Calculated properties

r2SCAN meta-GGA run on rock-salt SnP finished: ε_1 at 633 nm = 17, Im(ε) at 633 nm = 38
r2SCAN+rVV10 run on CaY2P in R-3m finished: ε_1 at 633 nm = -2.1, Im(ε) at 633 nm = 6.3
r2SCAN meta-GGA run on PdMgCa2Ba in No. 123 finished: ε_1 at 633 nm = -5.6, Im(ε) at 633 nm = 9.5
r2SCAN meta-GGA run on TlHg2Li3 in No. 123 finished: ε_1 at 633 nm = -18, Im(ε) at 633 nm = 10
r2SCAN meta-GGA run on Sc5SiO5 in No. 12 finished: ε_1 at 633 nm = 6.0, Im(ε) at 633 nm = 3.7
r2SCAN meta-GGA run on SnAgLa in No. 186 finished: ε_1 at 633 nm = 0.15, Im(ε) at 633 nm = 22
r2SCAN meta-GGA run on Zn12Ni5Ca2 in No. 166 finished: ε_1 at 633 nm = -8.4, Im(ε) at 633 nm = 17
r2SCAN meta-GGA run on TiCrMg2N4 in No. 10 finished: ε_1 at 633 nm = 8.9, Im(ε) at 633 nm = 2.3
r2SCAN meta-GGA run on GaSc2S4 in No. 227 finished: ε_1 at 633 nm = 4.2, Im(ε) at 633 nm = 0.87
r2SCAN meta-GGA run on InPtNi2 in No. 139 finished: ε_1 at 633 nm = -8.8, Im(ε) at 633 nm = 18
r2SCAN meta-GGA run on Ga3Ir2Sc3 in No. 189 finished: ε_1 at 633 nm = -7.9, Im(ε) at 633 nm = 16
r2SCAN meta-GGA run on anilite Cu7S4 finished: ε_1 at 633 nm = 9.7, Im(ε) at 633 nm = 1.8
r2SCAN meta-GGA run on Cu2Sr2SbAs in No. 187 finished: ε_1 at 633 nm = 25, Im(ε) at 633 nm = 13
r2SCAN meta-GGA run on ordered SrMg0.8Zn0.2 in No. 123 finished: ε_1 at 633 nm = -5.1, Im(ε) at 633 nm = 11
r2SCAN meta-GGA run on PdLaSr2Ba in No. 123 finished: ε_1 at 633 nm = -4.7, Im(ε) at 633 nm = 11
r2SCAN meta-GGA run on Ir3NiSb8 in No. 10 finished: ε_1 at 633 nm = 12, Im(ε) at 633 nm = 16
r2SCAN meta-GGA run on InRhZr in No. 189 finished: ε_1 at 633 nm = 12, Im(ε) at 633 nm = 26
r2SCAN meta-GGA run on AgRhSr2 in No. 123 finished: ε_1 at 633 nm = -6.9, Im(ε) at 633 nm = 15
r2SCAN meta-GGA run on PrB4 in P4/mbm finished: ε_1 at 633 nm = 1.2, Im(ε) at 633 nm = 8.2
r2SCAN meta-GGA run on CuPd2Ta in No. 59 finished: ε_1 at 633 nm = 10, Im(ε) at 633 nm = 26
r2SCAN meta-GGA run on Ga3Pd4MgY2 in No. 115 finished: ε_1 at 633 nm = -9.3, Im(ε) at 633 nm = 9.9
r2SCAN meta-GGA run on Ni7GaBi2As2 in I4/mmm finished: ε_1 at 633 nm = -9.3, Im(ε) at 633 nm = 21
r2SCAN meta-GGA run on Au2Pd5Zr in No. 55 finished: ε_1 at 633 nm = -2.4, Im(ε) at 633 nm = 24
r2SCAN meta-GGA run on Ga4InCu3La2 in No. 115 finished: ε_1 at 633 nm = -2.3, Im(ε) at 633 nm = 19
r2SCAN meta-GGA run on Ta5HfB4 in No. 83 finished: ε_1 at 633 nm = 9.3, Im(ε) at 633 nm = 20
r2SCAN meta-GGA run on AlAgMgLa in No. 216 finished: ε_1 at 633 nm = 1.0, Im(ε) at 633 nm = 26
r2SCAN meta-GGA run on GaZnPtPd in No. 216 finished: ε_1 at 633 nm = -7.6, Im(ε) at 633 nm = 5.4
r2SCAN meta-GGA run on ZnCu3Ca2P4 in No. 115 finished: ε_1 at 633 nm = 8.9, Im(ε) at 633 nm = 6.1
r2SCAN meta-GGA run on GaAu2Y3 in No. 123 finished: ε_1 at 633 nm = -3.8, Im(ε) at 633 nm = 17
r2SCAN meta-GGA run on ZnAuZr2 in No. 123 finished: ε_1 at 633 nm = -4.0, Im(ε) at 633 nm = 14
r2SCAN meta-GGA run on Y2Ni4ZnGe3 in P-4m2 finished: ε_1 at 633 nm = -3.3, Im(ε) at 633 nm = 15
r2SCAN meta-GGA run on YSc2Se4 in Cmcm finished: ε_1 at 633 nm = 5.9, Im(ε) at 633 nm = 0.95